DFT results

LDA gives a two-dimensional structure of MoSeTe (space group P63mc) (1 layer) (remark: doubtful) an electron affinity χ of 3.62 eV.
HSE06@PBE predicts that a (110)-oriented chalcopyrite AsGa2P surface (5.9 Å film) has an E_vac − E_VBM of 5.55 eV.
PBE gives Co substituting for Fe in C15 HfFe2 (space group Fd-3m) (1 in 16) a unit cell dimension a of 6.990 Å, a ⟨dNN⟩ (dopant site, 6-fold coordination) of 2.474 Å and a relative variation of the volume per atom of -0.098 %.
r2SCAN predicts that the (110) surface of Ti2GaAl (space group Pmmm) (9.2 Å film) has an electronic density of states near the Fermi level (within about 0.2 eV) of 0.974 states/eV per atom.
RPBE gives Te_Sb in In2PSb (space group P3m1) (under +0.5% of biaxial strain in the (0001) plane, 1 in 9) an electronic density of states near the Fermi level (within about 0.4 eV) of 0.100 states/eV per atom.
r2SCAN predicts that AlAs2In3PSb (space group Amm2) has an energy of mixing ΔE_mix (reference states: In3AlP3Sb and In3AlAs3Sb, both in space group Amm2) of 2.207 meV/atom.
PBEsol predicts that the (111) surface of PtCu3 (space group Pm-3m) (4.3 Å film) (remark: doubtful: it includes the strain energy of another functional's geometry) has a specific surface energy of 1.76 J m⁻².
r2SCAN gives Sn_As (site 1 of 4) in Al8As7Sb (space group C2) (14.3% Sn) a unit cell dimension a of 13.00 Å, a unit cell dimension b of 5.897 Å, a c-axis length of 11.55 Å, a ⟨dNN⟩ (dopant site, 4-fold coordination) of 2.643 Å and a relative variation of the volume per atom of 3.538 %.
LDA gives a (10-10)-oriented rubidium graphite surface (space group P6/mmm) (12.8 Å film) a mean nearest-neighbor separation of 1.592 Å, a film thickness (nucleus to nucleus) of 13.55 Å and a minimum distance between any two atoms of 1.418 Å.
LDA gives Sb_Te (site 2 of 2) in tellurium (space group C2) (under +1.5% of biaxial strain in the (11-20) plane, 1 in 24) a substitutional energy of 0.12 eV.
PBE predicts that AlN4Sc3 (space group R-3m) has a unit cell dimension a of 3.129 Å, a c-axis length of 30.49 Å, a crystallographic density Dx of 4.199 g/cm3, a mean nearest-neighbor separation of 2.196 Å and a minimum distance between any two atoms of 2.131 Å.
PBEsol predicts that a (110)-cut slab of tungsten (about 9 Å thick, with Ta for the outermost W) has an electronic density of states near the Fermi level (within about 0.2 eV) of 0.606 states/eV per atom.
PBE gives neutral As_Sb in As2In3Sb (space group P3m1) (24-atom cell) a theoretical HOMO-LUMO gap of 0.000 eV.
LDA gives a (010) film of Ti2GaSi (about 10 Å thick (on the ordered crystal's own axes), with Al for the outermost Ga) a magnetic moment of 0.12 μB/atom.
PBEsol predicts that a (11-20)-oriented Hg2MgS3 surface (space group P3m1) (6.2 Å film) has a specific surface energy of 0.39 J m⁻².
PBE gives a (111)-oriented antifluorite rubidium sulfide surface (space group Fm-3m) (18.1 Å film) a specific surface energy of 0.15 J m⁻².